First-principles data

Within r²SCAN, CsK2OsO4 (I-4m2, tetragonal) is found to have a formation energy from the elements of -1.48 eV/atom. An In_Zn center in ordered Zn0.25Cd0.75Se (P-43m, cubic) (1 in 4) was studied in r²SCAN, where its unit cell dimension a equals 6.074 Å, its average distance from the dopant site to its 4 nearest neighbors equals 2.667 Å and its volume change per atom equals 2.615 %. NaAgMnTe2 (P3m1, trigonal) was studied in HLE17, where its total spin magnetic moment of the cell equals 30.02 μ_B and its largest atomic spin magnetic moment equals 4.487 μ_B. The (11-20) facet of copper chromium disulfide (R3m, rhombohedral) (5.2 Å film) was studied in r²SCAN, where its work function equals 5.22 eV. Bi substituting for Sb in NiAs-type CoSb (P63/mmc) (1 in 16) was studied in r²SCAN, where its mean density of states in a window of roughly ±0.4 eV centred on EF equals 0.669 states/eV per atom. An In_As^{×} center (site 1 of 4) in In3Ga3P2As4 (P1, triclinic) (24-atom cell) was studied in r²SCAN, where its average nearest-neighbor outward relaxation at the defect site equals 0.115 Å and its max. displacement of host atoms equals 0.177 Å. A Sn_Sb center (site 4 of 4) in Ga5Al2Sb7 (I-4m2, tetragonal) (14.3% Sn) was studied in LDA, where its calculated E_gap (HOMO-LUMO) equals 0.000 eV. The (100) facet of NiAu5 (C2/m, monoclinic) (8.7 Å film) was studied in PBEsol, where its mean density of states in a window of roughly ±0.2 eV centred on EF equals 0.591 states/eV per atom.